formula, space group, theory, remark, result, experiment
HgO8PuS2, C2/m, r2SCAN+rVV10, -, site moments (Hg) -0.16 μB; site moments (Pu) 3.81 μB, -
Al5Rh2Y, Immm, r2SCAN, -, width of hyperbolic range 0.00 eV; mean interband ε2 from 800 to 2500 nm 37, -
Ca2CuRh2, Immm, r2SCAN, "metallic, and in good metals electrons carry most of the heat", bulk over shear modulus 2.44; longitudinal sound speed 4.70 km/s; transverse sound speed 2.42 km/s; mean sound speed 2.71 km/s; Debye temperature 298 K; minimum lattice thermal conductivity 0.73 W/(m K), -
CaCoY3, Pm-3m, r2SCAN, -, absorption of a small sphere in water (400 to 700 nm) 19 μm²/μm³; absorption of a small sphere in water (700 to 1350 nm) 6.4 μm²/μm³, -
CNbTa, C2/m, r2SCAN, -, "electrons per atom (filled shells, Ta 5d) 3.8; band centre from the Fermi level (filled shells, Ta 5d) -2.94 eV; electrons per atom (filled shells, Nb 4d) 4.0; band centre from the Fermi level (filled shells, Nb 4d) -2.84 eV; electrons per atom (filled shells, C 2p) 3.2; band centre from the Fermi level (filled shells, C 2p) -4.66 eV", -
C2CdMnO6, R-3, r2SCAN+U, -, theoretical band gap 3.4 eV, -
ferroelectric RDP (H2O4PRb), -, r2SCAN shifted to the HSE06 gap, -, refractive index at long wavelengths 1.51; electronic permittivity 2.27; refractive index at 589 nm 1.52; birefringence at long wavelengths 0.040; birefringence at 589 nm 0.041; Abbe number 86, "H2O4PRb (I-42d): refractive index 1.504 (single crystal, at 632.8 nm, in the basal plane)"
Ag2Mg5Sc5, C2/m, r2SCAN, -, magnetisation 0.068 T; spin polarisation at Fermi level 17 %, -